DFT results

With r2SCAN-D4/SMD//B3LYP-D4, we obtain for the aqueous reaction CH3COOH + Si(OH)3(NHSiH3) → Si(OH)3(OC(O)(CH3)) + SiH3(NH2) (undissociated molecules at 1 mol/L in pure water, no explicit solvent) (remark: checked against only a few measurements) a ΔG of reaction (25 °C) of -15.8 kJ/mol.
With PBEsol + transition-state theory with r2SCAN vibrations, we obtain for ZrAl (Cmcm) (stoichiometric crystal) (remark: the same calculation in r2SCAN missed its lab check on diffusion in compounds; a lower path may exist) a diffusion activation energy Q of Zr along [100] for net transport, not tracer diffusion, at 300 °C of 4.40 eV, a log₁₀(D_a / cm² s⁻¹) for net Zr transport at 100 °C (non-tracer) of -59.8, a log₁₀(D_a / cm² s⁻¹) for net Zr transport at 300 °C (non-tracer) of -39.1 and a log₁₀(D_a / cm² s⁻¹) for net Zr transport at 400 °C (non-tracer) of -33.3.
With LC-ωPBE + transition-state theory with a kT/h prefactor, we obtain for a Ge•(Si₂Ge) dangling bond near the relaxed Si0.5Ge0.5(001)/SiO2 boundary (0.9 Å into the Si0.5Ge0.5 from interface 1, total charge 0, reaction: Ge• + H2 → Ge-H + H) (remark: one path at one site in one model; the released atom ends up bonded, not free; the same calculation in HSE06 missed its lab check) a log10 of the ZPE-corrected forward rate constant in s⁻¹ at 125 °C of -2.1, a log10 of the ZPE-corrected forward rate constant in s⁻¹ at 400 °C of 4.3, a log10 of the ZPE-corrected reverse rate constant in s⁻¹ at 125 °C of -0.5 and a log10 of the ZPE-corrected reverse rate constant in s⁻¹ at 400 °C of 5.2.
Calculations on SiBr2CH3* → CH3* + SiBr2* on Si-terminated tetragonal WSi2(112) with rev-vdW-DF2 (remark: this method missed its lab check; only an estimate, as no saddle converged) yield an E_a from the adsorbed reactant of 0.97 eV.
With PBEsol, we obtain for the band of the antisymmetric deformation of SiH3 bonded to Ge (2 modes per cell) at the reacting site after the step SiH3CH3(g) → SiH3* + CH3* (at the two atoms of one dimer (bare Ge and bare Ge)) on otherwise H-terminated Si(001)-2×1 (A_cell = 2.4 nm²) (remark: not checked against measurements; the product may have lower forms; rough, from few k-points) an in-plane IR intensity per cell (x + y) of 130 km/mol.
With LDA, we obtain for a 4-layer stack of WS2 in AbA CaC AcA CaC stacking (sites lettered from the bottom, anions in capitals) (remark: not checked against measurements) a valence-band maximum (VBM) vs. vacuum above the slab of -5.306 eV and a CB edge position vs. top vacuum level of -4.321 eV.
Calculations on HN(CH3)2 adspecies on the Si termination of tetragonal MoSi2(112) with detailed balance with unit sticking on r2SCAN+rVV10//rev-vdW-DF2 (remark: the same calculation in rev-vdW-DF2 missed its lab check on binding energies) yield a common logarithm of the desorption rate coefficient k_des in s⁻¹ at 200 °C of 1.3, a common logarithm of the desorption rate coefficient k_des in s⁻¹ at 300 °C of 4.0 and a common logarithm of the desorption rate coefficient k_des in s⁻¹ at 400 °C of 5.8.
Calculations on the gas-phase reaction Al(CH3)2Cp → Al(CH2)Cp + CH4 with ωB97M-V//PBE0-D3(BJ) (remark: this method missed its lab check on main-group barriers) yield an enthalpy of activation at 298 K for a single step of 310.7 kJ/mol.